YRh2As [Pnma] was studied in r2SCAN+rVV10, where its bulk elastic modulus equals 163 GPa. Y6Pd16Ga7 [Fm-3m] was studied in DFT-r2SCAN, where its bulk elastic modulus equals 124 GPa.